DFT results

rubidium lead zinc fluoride (Rb₂PbZnF₆) [#225], O_F, 1-in-24 replacement
functional: PBEsol+D3(BJ)
cell spin magnetic moment: 0.976 Bohr magnetons
largest local spin magnetic moment μ_spin: 0.316 Bohr magnetons